Calculated properties

| formula | case | theory | remark | initial-state O 1s binding-energy shift (relative to its element's mean in the defect-free film) [eV] | initial-state O 1s binding-energy shift (relative to the same atom without the defect) [eV] |
|---|---|---|---|---|---|
| amorphous indium gallium zinc oxide with an atomic ratio of In:Ga:Zn = 2:1:3 | O atom (bonded to 2 In and 2 Zn; 4.00 Å from the defect) at an O vacancy with one H 2.6 Å away (charge -1; as H on metal; the missing O was bonded to 3 In and 1 Zn; the metals nearest to the vacant site are In at 1.8 Å, Zn at 2.3 Å, In at 2.3 Å, In at 2.6 Å and Zn at 2.8 Å) | r²SCAN | not checked against measurements; a learned potential made the glass; it may ionize in a larger cell; metals trap two of the electrons, and in HSE06 such forms are almost never as stable as charge +1; without the cell's charged background, about 0.2 eV higher per unit of positive charge; with the core hole its sign may differ | -0.29 | 0.03 |